crystal; functional; distance to the closest C atom at the transition state for the easiest surface hop [Å]; z_TS − z_top(clean) for the lowest-barrier hop [Å]; net Bader charge at the saddle point of the lowest-energy hopping path [e]; absolute Hirshfeld spin moment of the adatom at the saddle point of the easiest hop [μ_B]
lone B ad-atom directly on TaC(100), with no layer in between; r²SCAN+rVV10; 1.60; 1.17; 0.16; 0.00